DFT results

| Compound | Space group | System | Theory | Remark | Result |
|---|---|---|---|---|---|
| Ge2Si3 | I-4m2 | neutral silicon monovacancy (V_Si) (site 3 of 3), 30-atom supercell, Ge-rich conditions | AM05 | doubtful: it includes the strain energy of another functional's geometry | energy of formation 3.05 eV |
| AgSnAsTe3 | P21/m | aluminum substitutional on tin (Al_Sn), on 1 of 4 sublattice sites | r²SCAN | - | computed widest band gap in the vicinity of the Fermi level 0.537 eV; computed HOMO-LUMO energy gap ΔE_HL 0.000 eV |
| Sc3In2Al | P4/mmm | neutral antisite scandium on the indium sublattice (Sc_In), 24-atom simulation cell | TM | - | density of states N(E) averaged over approximately E_F ± 0.4 eV 0.863 states/eV per atom |
| VTa2NbC4 | R3m | (11-20) slab, t_film = 4.6 Å | GGA-PBEsol | - | density of states N(E) averaged over approximately E_F ± 0.2 eV 0.637 states/eV per atom |
| YPd2Zn4 | P42/mnm | (100) slab, t_film = 3.7 Å | LDA | - | vacuum work function 4.11 eV |
| Pb6S2SeTe3 | C2/m | (010) surface, 13.2 Å film | r2SCAN+rVV10 | - | E_vac − E_VBM 4.83 eV |
| Nb3In | P4/mmm | neutral indium monovacancy (V_In), 32-atom supercell, Nb-rich conditions | GGA-PBEsol | - | energy of formation 2.57 eV |
| SrRhGa | P4/nmm | (100) surface, 13.1 Å film | optB88-vdW | doubtful | vacuum work function 2.58 eV |
| Sn2CdSeTe2 | C2 | - | GGA-PBEsol | - | V/N 28.1 Å³/atom |
| HfTa2Ge2 | P4/mbm | - | LDA | - | density of states N(E) averaged over approximately E_F ± 0.2 eV 0.274 states/eV per atom |
| AuAg2Sn4 | C2/m | - | GGA-PBEsol | - | density of states N(E) averaged over approximately E_F ± 0.2 eV 0.371 states/eV per atom |
| Au3In | - | (001) film, about 10 Å thick | GGA-PBEsol | doubtful | density of states N(E) averaged over approximately E_F ± 0.2 eV 0.365 states/eV per atom |
| Ir3Cu2 | R-3m | (0001) surface, 10.7 Å film | HSE12s | doubtful: it includes the strain energy of another functional's geometry | surface formation energy 2.81 J/m^2 |
| Mg2MnSe3 | Imm2 | (100) slab, t_film = 6.3 Å | LDA | not the ground state | maximum local spin moment 4.613 μB |
| Hf2NbVN4 | Cm | (010) slab, t_film = 4.7 Å | rMS-RPBEl | doubtful: it includes the strain energy of another functional's geometry | surface formation energy 2.54 J/m^2 |
| Zr4SnSe10 | - | scandium substitutional on zirconium (Sc_Zr) (site 1 of 2) in a sheet, doped with 25% scandium | HSE | doubtful | vacuum work function 6.46 eV |
| LaAgGa2 | Cmcm | - | PET-OMat-S (machine-learned potential) | - | bulk modulus 64 GPa |
| InBSb2 | P3m1 | - | BEEF-vdW | - | density of states N(E) averaged over approximately E_F ± 0.2 eV 0.279 states/eV per atom; average Fermi velocity 4.182 10⁵ m/s |
| 1T-TiS2 | - | lutetium substitutional on titanium (Lu_Ti), on 1 of 9 sublattice sites | rVV10 | - | substitution energy E_sub -0.21 eV |
| half-Heusler NbIrGe | - | neutral interstitial lithium atom (Li_i), 24-atom simulation cell | OFR2 | - | computed widest band gap in the vicinity of the Fermi level 0.769 eV; computed HOMO-LUMO energy gap ΔE_HL 0.000 eV |
| RuPt5 | P4/mmm | (110) slab, t_film = 7.7 Å | vdW-DF-C09 | doubtful: it includes the strain energy of another functional's geometry | surface formation energy 2.78 J/m^2 |
| MgHfPtPd | F-43m | (110) slab, t_film = 6.8 Å | r2SCAN+SOC | doubtful: it includes the strain energy of another functional's geometry | surface formation energy 1.48 J/m^2 |
| Ta2Rh3 | Fdd2 | (010) slab, t_film = 6.6 Å | GGA-PBEsol | - | density of states N(E) averaged over approximately E_F ± 0.2 eV 1.010 states/eV per atom |
| MoSi2-type OsAl2 | - | - | HSE | - | computed minimum vertical band gap 2.094 eV |
| Sr9Sn3O2 | P-3m1 | - | HSE | - | enthalpy of formation -1.22 eV/atom |
| Ti3Pd5 | P4/mmm | rhenium substitutional on titanium (Re_Ti) (next to 9 Pd and 5 Ti), on 1 of 12 sublattice sites | r²SCAN | - | density of states N(E) averaged over approximately E_F ± 0.4 eV 0.671 states/eV per atom; DOS spin polarization near E_F -0.60 %; M_tot per cell 2.01 μB; maximum local spin moment 1.072 μB |
| Pt2Pd | I4/mmm | gallium substitutional on platinum (Ga_Pt), on 1 of 18 sublattice sites | SCAN+rVV10 | - | density of states N(E) averaged over approximately E_F ± 0.4 eV 1.276 states/eV per atom |
| CaNiCuSi2 | I-4m2 | neutral nickel monovacancy (V_Ni), 25-site supercell, all Δμ = 0 relative to the elemental phases | r2SCAN+rVV10 | - | energy of formation 1.71 eV |
| MgTe | R3m | bismuth substitutional on tellurium (Bi_Te) (site 1 of 3), on 1 of 21 sublattice sites | r2SCAN+D3(BJ) | - | M_tot per cell 1 μB; maximum local spin moment 0.320 μB |
| Pd6AgZn2 | Fmmm | - | GGA-PBEsol | - | V/N 14.4 Å³/atom |
| Ca2MgNi2 | Immm | (100) slab, t_film = 10.3 Å | HSE | - | vacuum work function 2.96 eV |
| Cd2P3I | C2/c | (010) surface, 4.6 Å film | HSEsol | - | electron affinity χ 3.80 eV |